DFT results

- Mo2O12TeW (space group No. 75), biaxially strained by -0.75% in the (100) plane: GGA-PBEsol (remark: doubtful) average electron effective mass 0.22 m_0
- B2 CoTi (space group Pm-3m): MACE-MPA-0 (machine-learned potential) cell volume per atom 13 A^3/atom
- B2 MgAu (space group Pm-3m), -1.5% biaxial strain in the (111) plane: PET-OMat-S (machine-learned potential) lowest Γ-point phonon frequency excluding acoustic modes (imaginary reported as negative) 180.8 1/cm
- RbLaIrO4 (space group I4mm): BLYP (remark: doubtful: it includes the strain energy of another functional's geometry) E_f -1.9 eV/atom